A Fe–Al defect pair (Fe_Ga–Al_Ga) in GaN (charge 0, spin 5/2, about C1 symmetry, nucleus: Ga with 4 N at 1.95 Å, 3.2 Å from the atom with the most spin) was studied in DD-PBE0 on HSE06 geometries, where its e²qQ/h for ⁶⁹Ga equals -1.96 MHz and its Voronoi spin population of the atom equals 0.010 electrons.

Within PBEsol on HSE06 geometries, Be on Ga's site next to interstitial Li in β-Ga2O3 [C2/m] (charge +1, spin 1/2, on the Ga site with 4 O at a mean 1.84 Å, about Cs symmetry, nucleus: Ga with 6 O at 1.91 to 2.08 Å, 2.08 Å from the atom with the most spin, mean of 2 alike) is found to have an e²qQ/h for ⁶⁹Ga of -10.6 MHz and a Voronoi spin population of the atom of -0.004 electrons.